Compound & Symmetry & Theory & Result \\
\hline
Cd$_3$Pd$_2$PtRa$_3$ & P$\bar{6}$2m & DFT (PBE) & volume 29.2 Å³ per atom \\
cesium metaarsenite (CsAsO$_2$) & P2$_1$2$_1$2$_1$ & r²SCAN+rVV10 & field gradient Vzz at As -31.04 10²¹ V/m²; asymmetry η of the gradient at As 0.39; quadrupole resonance frequency of ⁷⁵As 119.7 MHz; quadrupole coupling of ⁷⁵As 233.4 MHz \\